First-principles data

Boltzmann equation in r2SCAN+U, with Mo's mass set to 45 run on MoBO₃ [R3̄c], temperature: 300, mass of: Mo, mass: 45.0 finished: mean fractional linewidth ⟨Γ/ω⟩ at room temperature from the phonon BTE (r2SCAN+U, one element assigned a different mass) = 0.51 %, relative coherence contribution to the lattice thermal conductivity at room temperature (BTE, r2SCAN+U, mass of one element modified) = 0.91 %, τ_4ph⁻¹/τ_tot⁻¹ of heat-carrying modes (300 K, BTE, r²SCAN+U, modified mass for one element) = 4.6 %, mean free path above which phonons carry half of the heat at room temperature (Boltzmann transport equation, r²SCAN+U, altered mass for one element) = 78.4 nm
DFT-PBEsol run on Ta₄C₃SCl [R3m] finished: E_f = -0.86 eV atom⁻¹
DFT-r2SCAN run on Li3YN2 [Ia-3] finished: shear modulus = 48 GPa, elastic modulus = 122 GPa
DFT-r2SCAN run on Nb₃C₄ [Pm3̄m] finished: magnetic moment = 0.00 Bohr magnetons per atom
phonons alone in PBEsol, with the spins held in order, at 300 K run on L10 MnAl (remark: relaxed again to a c axis 9% shorter than its try's) finished: ρ_ph(300 K) = 14.18 μΩ-cm, electron mean free path due to electron-phonon scattering at room temperature = 10.9 nm
DFT-r2SCAN run on Tl₂Ru₂O₇ pyrochlore finished: volume per atom = 12.1 A^3/atom
DFT-HSE06 run on K₂Sr₆Cd₇Ge₃₉ [R3] finished: calculated minimum direct band gap = 0.51 eV
r2SCAN+rVV10 run on Cd(IO₃)₂ [P2₁] finished: magnetic moment = 0.00 Bohr magnetons per atom
Boltzmann equation in r2SCAN+U run on VBO₄ [I4̄], temperature: 300, grain: 20 finished: mean relative phonon linewidth at room temperature (BTE, r2SCAN+U) = 9.11 %
r2SCAN+rVV10 run on Ag₂Ti₂O₂(AsO₄)(PO₄) [Pna2₁] finished: D_calc = 4.56 g/cm^3, signed distance to the hull of all other phases (positive above) = 16 meV atom⁻¹, cohesive energy (E_coh) = 5.36 eV atom⁻¹
DFT-r2SCAN run on CsCuTe2SeS [P212121] finished: shear modulus = 6 GPa, elastic modulus = 16 GPa
TASK run on ZrNiGe half-Heusler finished: calculated energy difference ΔE_g between the smallest direct and fundamental band gaps in TASK = 0.65 eV
DFT-HSE06 run on NaBiO3 [R3c] finished: magnetic moment = 0.00 Bohr magnetons per atom
r2SCAN+rVV10 run on LuS₂ [P4/nmm] finished: volume per atom = 18.6 A^3/atom
Boltzmann equation in the hybrid HSE06 run on TaVO₄ [I4₁md], temperature: 300 finished: mean relative phonon linewidth at room temperature (BTE, HSE06) = 1.64 %
r2SCAN+rVV10 run on TiSBr [Pmmn] finished: CIE 1976 a,b chroma = 5, L* = 56, a* (CIE 1976 L*a*b*) = -2, CIELAB b* = -5, minimum principal-axis plasma energy ħω_p,min = 0.24 eV, E_p,mid/E_p,max of the three principal plasma energies = 0.43
DFT-r2SCAN run on V2MoH [I-4m2] finished: D_calc = 7.38 g/cm^3, signed distance to the hull of all other phases (positive above) = 46 meV atom⁻¹, D(E_F) = 0.43 per eV per atom
DFT-r2SCAN run on Tc₃Ge [P6₃/mmc], (101̄0) surface plane finished: WF = 4.59 eV
DFT-r2SCAN run on BeB₂C₂ [Pmmn] finished: magnetic moment = 0.00 Bohr magnetons per atom
DFT-r2SCAN run on GaSnSe [P-3m1] finished: width of the photon-energy interval showing hyperbolic behaviour = 0.19 eV, CIE 1976 a,b chroma = 9, L* = 77, a* (CIE 1976 L*a*b*) = -3, CIELAB b* = 8, minimum principal-axis plasma energy ħω_p,min = 2.86 eV
DFT-r2SCAN run on MgBe₃O₄ [Pmn2₁] finished: K_0 = 191 GPa
DFT-PBEsol run on CaAu2 [Imma], (121) surface finished: surface energy = 0.75 J/m2
DFT-r2SCAN run on ScZr3C3O [P4/mmm] finished: shear modulus = 168 GPa, elastic modulus = 401 GPa
DFT-r2SCAN run on Mg₇SiN₆ [Ibam], (121) surface plane finished: surface energy = 1.64 J/m2